{"compound": "orthorhombic Ca5MgAg6", "space_group": "Immm", "method": "r2SCAN meta-GGA", "ε″ (interband, 0.5 eV)": 72, "ε″ (interband, 0.75 eV)": 36, "ε″ (interband, 1 eV)": 20, "ε″ (interband, 1.25 eV)": 14, "ε″ (interband, 1.5 eV)": 13, "ε″ (interband, 2 eV)": 6.2}
{"compound": "Cu5ZnGa2", "space_group": "P4/mmm", "method": "r2SCAN meta-GGA", "ε″ (interband, 0.5 eV)": 27, "ε″ (interband, 0.75 eV)": 5.8, "ε″ (interband, 1 eV)": 2.4, "ε″ (interband, 1.25 eV)": 1.3, "ε″ (interband, 1.5 eV)": 1.0, "ε″ (interband, 2 eV)": 5.5}
{"compound": "tetragonal ScMnCu4In2", "space_group": "P4/mmm", "method": "r2SCAN meta-GGA", "ε″ (interband, 0.5 eV)": 31, "ε″ (interband, 0.75 eV)": 26, "ε″ (interband, 1 eV)": 25, "ε″ (interband, 1.25 eV)": 30, "ε″ (interband, 1.5 eV)": 31, "ε″ (interband, 2 eV)": 13}
{"compound": "monoclinic NiIr2Zn", "space_group": "Cm", "method": "r2SCAN meta-GGA", "ε″ (interband, 0.5 eV)": 124, "ε″ (interband, 0.75 eV)": 87, "ε″ (interband, 1 eV)": 57, "ε″ (interband, 1.25 eV)": 40, "ε″ (interband, 1.5 eV)": 38, "ε″ (interband, 2 eV)": 32}
{"compound": "TiV8", "space_group": "I4/mmm", "method": "r2SCAN meta-GGA", "ε″ (interband, 3 eV)": 21, "ε″ (interband, 5 eV)": 9.7}
{"compound": "rhombohedral Y8CAs4S3", "space_group": "R-3m", "method": "r2SCAN meta-GGA", "ε″ (interband, 3 eV)": 6.4, "ε″ (interband, 5 eV)": 8.1}
{"compound": "Pd9InSn2", "space_group": "P4/mmm", "method": "r2SCAN meta-GGA", "ε″ (interband, 0.5 eV)": 37, "ε″ (interband, 0.75 eV)": 26, "ε″ (interband, 1 eV)": 25, "ε″ (interband, 1.25 eV)": 44, "ε″ (interband, 1.5 eV)": 52, "ε″ (interband, 2 eV)": 31}
{"compound": "orthorhombic Ga5Bi", "space_group": "Cmmm", "method": "r2SCAN meta-GGA", "ε″ (interband, 0.5 eV)": 199, "ε″ (interband, 0.75 eV)": 95, "ε″ (interband, 1 eV)": 61, "ε″ (interband, 1.25 eV)": 47, "ε″ (interband, 1.5 eV)": 37, "ε″ (interband, 2 eV)": 22}
{"compound": "monoclinic BaPt4Ge", "space_group": "C2/m", "method": "r2SCAN meta-GGA", "ε″ (interband, 0.5 eV)": 62, "ε″ (interband, 0.75 eV)": 46, "ε″ (interband, 1 eV)": 43, "ε″ (interband, 1.25 eV)": 36, "ε″ (interband, 1.5 eV)": 27, "ε″ (interband, 2 eV)": 20}
{"compound": "hexagonal YMg2Cu3", "space_group": "P63/mmc", "method": "r2SCAN meta-GGA", "ε″ (interband, 3 eV)": 10, "ε″ (interband, 5 eV)": 4.3}
{"compound": "tetragonal RuCuZn", "space_group": "P4/nmm", "method": "r2SCAN meta-GGA", "ε″ (interband, 0.5 eV)": 33, "ε″ (interband, 0.75 eV)": 31, "ε″ (interband, 1 eV)": 37, "ε″ (interband, 1.25 eV)": 43, "ε″ (interband, 1.5 eV)": 51, "ε″ (interband, 2 eV)": 35}
{"compound": "monoclinic Mg3In4Sn4", "space_group": "C2/m", "method": "r2SCAN meta-GGA", "ε″ (interband, 0.5 eV)": 189, "ε″ (interband, 0.75 eV)": 109, "ε″ (interband, 1 eV)": 69, "ε″ (interband, 1.25 eV)": 43, "ε″ (interband, 1.5 eV)": 28, "ε″ (interband, 2 eV)": 16}
{"compound": "trigonal BaLa2Te3", "space_group": "P-3m1", "method": "r2SCAN+rVV10", "ε″ (interband, 3 eV)": 1.8, "ε″ (interband, 5 eV)": 8.7}
{"compound": "rhombohedral Hf2V3W", "space_group": "R-3m", "method": "r2SCAN meta-GGA", "ε″ (interband, 0.5 eV)": 88, "ε″ (interband, 0.75 eV)": 54, "ε″ (interband, 1 eV)": 40, "ε″ (interband, 1.25 eV)": 31, "ε″ (interband, 1.5 eV)": 29, "ε″ (interband, 2 eV)": 34}
{"compound": "tetragonal La2Au4Zn3Sn", "space_group": "P-4m2", "method": "r2SCAN meta-GGA", "ε″ (interband, 3 eV)": 9.2, "ε″ (interband, 5 eV)": 7.6}
{"compound": "hexagonal MoNi5", "space_group": "P-62m", "method": "r2SCAN meta-GGA", "ε″ (interband, 3 eV)": 20, "ε″ (interband, 5 eV)": 6.7}